Computed values

When the etch step (*N)2SiF2 + HF(g) + H2O(g) → (*N)SiF3 + *NH + H2O(g) (HF breaking the Si-N back bond, with H2O as the proton's relay; once the site has reacted with 1 HF) on a-Si₃N₄ surface model with 4.3 NH₂ sites and 4.3 NH sites per nm² (reacting Si: initial d(Si-F) = 1.59, 1.60 Å, d(Si-N) = 1.71, 1.73 Å, 1.71 Å bond broken, 1.16 nm² supercell) is calculated with rev-vdW-DF2//r2SCAN+rVV10 (remark: not checked against measurements; a proton is already shared or passed in the adsorbed state; one patch of a glass that a learned potential made; one site of one small amorphous model; the surface is metastable, as it has a lower form), the co-adsorption energy of the two reactant molecules (negative if bound) is -1.34 eV.

When the etch step *Al + *OH + HF(g) + NH3(g) → *Al-F + H2O(g) + NH3(g) (HF turning OH into H2O, with NH3 as the proton's relay) on AlN(101̄0) with coadsorbed OH (one on each surface Al) and H (one on each surface N) (simulation box with 0.93 nm² in-plane area) is calculated with r2SCAN+rVV10 (remark: not checked against measurements; the surface is metastable, as it has a lower form), the co-adsorption energy of the two reactant molecules (negative if bound) is -1.36 eV, the E(separated products) − E(separated reactants) is -0.43 eV, the energy of reaction from infinitely separated reactants to surface-bound products prior to desorption is -1.60 eV and the energy required to desorb both gaseous products is 1.17 eV.